DFT results

tetragonal Pt4FeZn3 (I4/mmm) by PBEsol => density of states within about 0.2 eV of the Fermi energy 0.511 states/eV per atom, electron spin polarization in an energy window around EF -56.71 %, maximum local spin moment 3.106 μB
rhombohedral Mn2Fe3AlS8 (R-3m) by HSE06 (remark: doubtful) => calculated band gap 0.8 eV
triclinic MnCoCl3I (P1) by PBEsol (remark: not the ground state) => maximum local spin moment 4.279 μB
cubic nickelous oxide (Fm-3m) by r2SCAN+rVV10 (remark: doubtful) => B0 224 GPa [measured: bulk modulus 199 GPa (halite, static compression)]
orthorhombic Pd5Ag2Cu2Sn3 (Imm2), -2.4% uniaxial strain along [001] by HSE06 => density of states within about 0.4 eV of the Fermi energy 0.298 states/eV per atom
triclinic C26H8Br2F14N2O4 (P-1) by LDA => calculated band gap 1.8 eV
TiV5Mo2 (I4/mmm) by MACE-MPA-0 (machine-learned potential) => ΔEf 0.0 eV/atom
beta-manganese(II) pyrovanadate (C2/m), -2.4% biaxial strain in the (001) plane, other dimensions held by r²SCAN => lowest Γ-point phonon frequency excluding acoustic modes (imaginary reported as negative) 97.94 cm⁻¹